First-principles data

Compound, Symmetry, Method, Calculated Eg [eV]
Ta4Pt, P-1, HSE06 hybrid DFT, 0.0